Calculated properties

CaSnSe3 (R-3) by r2SCAN → Eg (r2SCAN, no SOC) 1.30 eV
KSeO₃F (P3̄m1, No. 164) by r2SCAN → Eg (r2SCAN, no SOC) 4.38 eV
CsBiCr₂O₈ (P3̄, No. 147) by r2SCAN → Eg (r2SCAN, no SOC) 2.39 eV
LiCa₂IO₆ (R3̄, No. 148) by r2SCAN → Eg (r2SCAN, no SOC) 3.86 eV
Cu₂HfS₃ (P2₁/m, No. 11) by r2SCAN → Eg (r2SCAN, no SOC) 0.83 eV
RaSn₂Cl₆ (C2/m, No. 12) by r2SCAN → Eg (r2SCAN, no SOC) 3.49 eV
Tl₃IBrF (P2₁/m, No. 11) by r2SCAN → Eg (r2SCAN, no SOC) 2.92 eV
Rb3Ca2PaSe6 (C2/m) by r2SCAN → Eg (r2SCAN, no SOC) 2.07 eV
cubic potassium tantalate by r2SCAN → Eg (r2SCAN, no SOC) 2.62 eV [expt.: band gap 3.6 eV (n-type)]
RbKCa₂As₂ (P4mm, No. 99) by r2SCAN → Eg (r2SCAN, no SOC) 1.88 eV
C₁₅H₂₀N₂O (Cc, No. 9) by r2SCAN → Eg (r2SCAN, no SOC) 3.51 eV
TlCdSF (R3̄m, No. 166) by r2SCAN → Eg (r2SCAN, no SOC) 1.83 eV